{"formula": "Zr2V3Pt", "sg": "P63/mmc", "case": "(10-10) surface, 13.2 Å film", "xc": "PBEsol", "density of states within about 0.2 eV of the Fermi energy [states/eV per atom]": 1.249}
{"formula": "Mg4STe3", "sg": "Pmm2", "xc": "DD-r2SCANH", "theoretical widest gap in the density of states around E_F [eV]": 3.360, "theoretical HOMO-LUMO energy gap ΔE_HL [eV]": 3.360}